DFT results

(001) monoclinic AlGaIrCa surface [C2/m, #12], 21.3 Å film
functional: OFR2
DOS near EF (about ±0.2 eV): 0.549 states/eV per atom

(110) tetragonal ZnLa2Ca surface [P4mm, #99], 12.9 Å film
functional: v2-sregTM
DOS near EF (about ±0.2 eV): 1.190 states/eV per atom

(100) monoclinic AlAg2Co3 surface [C2/m, #12], 8.1 Å film
functional: WC
DOS near EF (about ±0.2 eV): 1.011 states/eV per atom
spin polarization near the Fermi level: -64.23 %
highest spin moment of any atom: 1.686 μB

NbW2S3Te3 [Cm], sheet, 1 layer
functional: HSE06
DOS near EF (about ±0.2 eV): 0.282 states/eV per atom

HfTiAg2 [P4mm]
functional: r2SCAN+SOC
DOS near EF (about ±0.2 eV): 0.550 states/eV per atom
average vF: 4.061 10⁵ m/s

(11-20) rhombohedral CuPdBaSi surface [R3m, #160], 8.4 Å film
functional: r2SCAN
DOS near EF (about ±0.2 eV): 0.587 states/eV per atom

tetragonal FeNb2 [I4/mmm, #139]
functional: r2SCAN+rVV10
DOS near EF (about ±0.2 eV): 0.670 states/eV per atom
average vF: 4.170 10⁵ m/s
spin polarization near the Fermi level: 28.45 %
highest spin moment of any atom: 2.081 μB

Sc4RhGa3, (110) film, about 9 Å thick, with Sn for the outermost Ga
functional: HSE06
DOS near EF (about ±0.2 eV): 0.619 states/eV per atom